We ran rev-vdW-DF2 on a parallel bilayer of Sb2Te3 in AbCaB CaBcA stacking (atomic planes listed from the bottom, A/B/C for anions and a/b/c for cations) (remark: not checked against measurements) and found that its interlayer shear frequency ω_S in the rigid-layer model is 17.1 cm^-1 and its interlayer breathing frequency ω_LB in the rigid-layer model is 21.3 cm^-1.